Calculated properties

indium gallium oxide (amorphous, 1 In per 5 Ga), In atom (bonded to 6 O and 1 H; to 5 O without the defect; 2.30 Å from the defect) at interstitial H (charge -1; as H on metal; nearest metals Ga at 1.5 Å, In at 2.3 Å, Ga at 2.3 Å, Ga at 3.5 Å and Ga at 3.5 Å) by r2SCAN (remark: not checked against measurements; a learned potential made the glass; usually not the lowest form at this charge; includes a lasting rearrangement of the glass; without the cell's charged background, about 0.2 eV higher per unit of positive charge; with the core hole its sign may differ) → In 1s binding energy shift in the initial-state approximation, relative to the In mean in the pristine film 0.05 eV, initial-state indium 1s core-electron binding energy minus that of the same atom without the defect -0.14 eV
Sn_In-F complex near the a-HfO2/a-In2O3 interface, z = 3.0 Å into amorphous In2O3, with z = 0 at interface 1 by TASK (remark: one site in one model; a metastable level in HSE06; the glass itself may hold the carrier; the same calculation in HSE06 missed its lab check) → thermodynamic charge-state transition energy (+1/0) measured from the valence band top of amorphous In2O3 0.04 eV
SiGe cluster model Ge(SiH3)3-H undergoing Ge-H oxidation by H2SO5 in water, 3 more explicit waters, c(etchant) = 1 mol/L, etchant preassembled, oxidation in one step by ωB97M-V/SMD//B3LYP-D4 (remark: this method missed its lab check; probably too high, as this functional overestimates saddles with a long O-O bond) → electronic energy of the transition state relative to the separated reactants (Ge-O forms, H-O forms, Ge-H breaks, O-O breaks and 2 H transfers) 85.4 kJ/mol
GaN, Ca–As complex (Ca_Ga–As_N), charge 0, spin 1/2, about C3v symmetry, nucleus: N with 3 Ga at 1.88 to 1.91 Å and 1 Ca at 2.19 Å, 3.52 Å from the atom with the most spin, mean of 3 alike by HSE06 → isotropic ¹⁴N hfcc 1.50 MHz, dipolar hyperfine coupling T of ¹⁴N (A∥ = A_iso + 2T) 1.08 MHz, CQ(¹⁴N) -2.95 MHz, asymmetry parameter of the electric-field-gradient (EFG) tensor 0.13, net unpaired spin inside the atomic Voronoi polyhedron 0.019 electrons, s-projected spin magnetization within the atom's PAW sphere 0.001 electrons